Calculations on Rb₅Cl₄I(100) (space group C2/m, #12) (film thickness 13.6 Å) with HSE12s (remark: doubtful: it includes the strain energy of another functional's geometry) yield an E_surf of 0.22 J/m2.
With PBEsol, we obtain for Pb₂HgBr₄(110) (space group C2/m, #12) (film thickness 8.4 Å) an E_surf of 0.15 J/m2.
With HSE06, we obtain for MoNbTaP₃(010) (space group Cm, #8) (film thickness 8.2 Å) (remark: doubtful: it includes the strain energy of another functional's geometry) an E_surf of 2.71 J/m2.
With SCAN+rVV10, we obtain for Co₂YSi₂(100) (space group I4/mmm, #139) (film thickness 5.7 Å) (remark: doubtful: it includes the strain energy of another functional's geometry) an E_surf of 2.57 J/m2.
With MACE-MPA-0 (machine-learned potential), we obtain for Ni₂TmP₂(100) (space group I4/mmm, #139) (film thickness 3.8 Å) an E_surf of 1.49 J/m2.
With MS1, we obtain for TaSi₂C₃(100) (space group I4̄m2, #119) (film thickness 9.5 Å) (remark: doubtful: it includes the strain energy of another functional's geometry) an E_surf of 1.83 J/m2.
With PBEsol, we obtain for ZnCsAs(112̄0) (space group P6̄m2, #187) (film thickness 4.2 Å) an E_surf of 0.33 J/m2.
Calculations on AlAu₆Y(010) (space group C2/m, #12) (film thickness 6.5 Å) with PBEsol yield an E_surf of 1.18 J/m2.
With vdW-DF3-opt1, we obtain for the (110) surface of Ru2PtNiAl4 (space group P4/mmm) (4.3 Å film) (remark: doubtful: it includes the strain energy of another functional's geometry) an E_surf of 2.24 J/m2.
Calculations on Cu₂ScY(110) (space group P4/mmm, #123) (film thickness 7.0 Å) with r2SCAN yield an E_surf of 1.28 J/m2.
With optPBE-vdW, we obtain for the (001) surface of β-PbO2 (space group P42/mnm) (3.4 Å film) (remark: doubtful: it includes the strain energy of another functional's geometry) an E_surf of 0.87 J/m2.
With PBEsol, we obtain for the (010) surface of Zr2VCN2 (space group Imm2) (4.5 Å film) an E_surf of 1.47 J/m2.
Calculations on AlNiMoTa(110) (space group F4̄3m, #216) (film thickness 10.8 Å) with HISS (remark: doubtful: it includes the strain energy of another functional's geometry) yield an E_surf of 2.63 J/m2.
Calculations on Ga₂InP₃(100) (space group C2/m, #12) (film thickness 11.9 Å) with r2SCAN yield an E_surf of 0.85 J/m2.
With SOGGA, we obtain for Al₄InP₃Sb₂(112̄0) (space group R3m, #160) (film thickness 4.1 Å) (remark: doubtful: it includes the strain energy of another functional's geometry) an E_surf of 0.57 J/m2.
With LDA, we obtain for the (100) surface of Zr2AuGe2 (space group P4/mbm) (13.6 Å film) an E_surf of 1.87 J/m2.
With BEEF-vdW, we obtain for the (101) surface of Ca5Ag4Zn (space group P4/mmm) (10.7 Å film) (remark: doubtful: it includes the strain energy of another functional's geometry) an E_surf of 0.77 J/m2.
Calculations on ZnAgGd₂(110) (space group P4/mmm, #123) (film thickness 7.6 Å) with PBEsol yield an E_surf of 1.11 J/m2.
With r²SCAN+rVV10, we obtain for AlIn₃N₄(112̄0) (space group R3̄m, #166) (film thickness 4.8 Å) an E_surf of 2.27 J/m2.
With HISS, we obtain for the (100) surface of Ti4CO5 (space group C2/m) (18.3 Å film) (remark: doubtful: it includes the strain energy of another functional's geometry) an E_surf of 0.76 J/m2.
Calculations on the (100) surface of Hf3Al2 (space group P42/mnm) (11.2 Å film) with PET-MAD-S 1.6 (machine-learned potential) yield an E_surf of 2.19 J/m2.
With PBEsol, we obtain for the (001) surface of rutile VO2 (space group P42/mnm) (7.0 Å film) an E_surf of 1.45 J/m2.
With r²SCAN+D3(BJ), we obtain for Al₃PdCe(100) (space group I4mm, #107) (film thickness 4.3 Å) an E_surf of 1.67 J/m2.
With PBEsol, we obtain for the (010) surface of InGaAl2P2Sb2 (space group Cm) (4.1 Å film) an E_surf of 0.44 J/m2.
With PBEsol, we obtain for WZnSr₂O₆(100) (space group I4/m, #87) (film thickness 5.5 Å) an E_surf of 0.90 J/m2.
With HSE06, we obtain for CrV₃(110) (space group P4/mmm, #123) (film thickness 8.2 Å) (remark: doubtful: it includes the strain energy of another functional's geometry) an E_surf of 2.79 J/m2.
Calculations on the (110) surface of CaY2Cu (space group P4/mmm) (12.4 Å film) with PBEsol yield an E_surf of 0.83 J/m2.
Calculations on 9R Cu(0001) (film thickness 12.4 Å) with EAM (force field) yield an E_surf of 1.22 J/m2. When Cu (Fm-3m) is measured, the mean surface energy is 1.65 J/m² (solid-vapor).
With HSE06, we obtain for double perovskite IrZnLa₂O₆(010) (film thickness 5.7 Å) an E_surf of 1.27 J/m2.
With PET-OMat-S (machine-learned potential), we obtain for Zn₂MgSe₃(100) (space group I4̄m2, #119) (film thickness 4.0 Å) an E_surf of 0.28 J/m2.
Calculations on CoIrGe₂(110) (space group Fm3̄m, #225) (film thickness 6.3 Å) with LDA (remark: doubtful: it includes the strain energy of another functional's geometry) yield an E_surf of 1.16 J/m2.
With MS0, we obtain for the (110) surface of HfTiAuCu (space group P4mm) (11.6 Å film) (remark: doubtful: it includes the strain energy of another functional's geometry) an E_surf of 1.76 J/m2.